Computed values

When Na3 Nb2 O6 Ta1 (space group P6̄m2, #187) (temperature: 300) is calculated with Boltzmann equation in r2SCAN, the average κ_L at 300 K (BTE, r2SCAN) is 27.59 W/(m·K), the lattice thermal conductivity along the least conductive direction at 300 K (r2SCAN) is 4.40 W/(m·K), the ratio of the largest to the smallest principal lattice thermal conductivity at 300 K calculated with r2SCAN is 8.9, the mean relative phonon linewidth at 300 K (r2SCAN) is 1.0 % and the off-diagonal share of the lattice thermal conductivity at 300 K from r2SCAN Boltzmann transport is 0.94 %. We ran Boltzmann equation in r2SCAN+rVV10 on PbCdSiSe4 (space group Fdd2) (temperature: 300) and found that its average κ_L at 300 K (BTE, r2SCAN) is 0.44 W/(m·K), its smallest principal value of the lattice thermal conductivity tensor at 300 K from the Boltzmann transport equation with r²SCAN is 0.40 W/(m·K), its lattice thermal conductivity anisotropy ratio κ_max/κ_min at 300 K (BTE, r2SCAN) is 1.30, its r2SCAN+vdW average phonon linewidth-to-frequency ratio at 300 K is 4.9 % and its coherence fraction κ_C/(κ_P + κ_C) at 300 K in vdW-corrected r2SCAN is 38 %.